At the r2SCAN level, CaPtGeSi₂ (space group I4mm) shows a room-temperature resistivity of 28.9 μΩ·cm.